Calculated properties

HSE06 (on a learned potential's structures, which DFT didn't relax again where its forces were small, with any size correction from that potential's own relaxations, and in HSE06's lattice) gives orthorhombic TaNaO₃ (#62) (remark: here with no correction for the supercell's size) a HSE06 hybrid-functional diffusion barrier of oxygen vacancies along the easiest route of 0.50 eV.